{"formula": "Ag3CuTi8", "sg": "P4/mmm, tetragonal", "xc": "DFT (r2SCAN)", "unscreened plasma energy of the conduction electrons [eV]": 3.02, "smallest eigenvalue of the unscreened plasma frequency tensor [eV]": 2.40, "ħω of the lowest plasmon [eV]": 11.69, "negative of the ratio of the real to the imaginary part of the permittivity at 633 nm": 0.05, "total solar absorptance of an opaque surface [%]": 40, "light transmittance τv of a 10 nm layer [%]": 16}
{"formula": "Zr2Ir2Ge", "sg": "C2/c", "xc": "DFT (r2SCAN)", "unscreened plasma energy of the conduction electrons [eV]": 2.53, "smallest eigenvalue of the unscreened plasma frequency tensor [eV]": 1.95, "ħω of the lowest plasmon [eV]": 18.81, "total solar absorptance of an opaque surface [%]": 44, "light transmittance τv of a 10 nm layer [%]": 22, "hyperbolic spectral bandwidth Δ(ħω) [eV]": 0.00}